Computed values

According to r2SCAN+rVV10, ReHfSe3Te (P3m1) (remark: doubtful) has a bulk modulus B0 of 28 GPa.
According to r2SCAN, MgZrPdAg (F-43m) has a bulk modulus B0 of 116 GPa.
At the PET-OMat-S (machine-learned potential) level, Ti2FePt9 (P4/mmm) (remark: not the ground state) shows a bulk modulus B0 of 219 GPa.
According to Stillinger-Weber (force field), Cd3HgSeTe3 (P3m1) has a bulk modulus B0 of 45 GPa.
At the MACE-MPA-0 (machine-learned potential) level, HgPbTe2 (C2/m) shows a bulk modulus B0 of 36 GPa.
At the EAM (force field) level, Ta3W3Ti2 (Immm) shows a bulk modulus B0 of 191 GPa.
According to MACE-MPA-0 (machine-learned potential), ScKSiSe2S2 (P2_1) has a bulk modulus B0 of 23 GPa.
At the PET-OMAD-S (machine-learned potential) level, AlBa4 (I4/m) shows a bulk modulus B0 of 10 GPa.
At the WC level, IrSi2 (Fm-3m) shows a bulk modulus B0 of 191 GPa.
At the r2SCAN level, hafnium disulphide (Pca2_1) shows a bulk modulus B0 of 104 GPa. Experimentally, HfS2 (P-3m1) has a bulk modulus of 31.9 GPa.
At the MEAM (force field) level, Ni5Fe2Mn (Cmmm) shows a bulk modulus B0 of 178 GPa.
According to MACE-MPA-0+D3(BJ) (machine-learned potential), CuGaS2 (R-3m) has a bulk modulus B0 of 81 GPa. Measurements on CuGaS2 (gallite, I-42d) find a bulk modulus of 96 GPa (isothermal, static compression).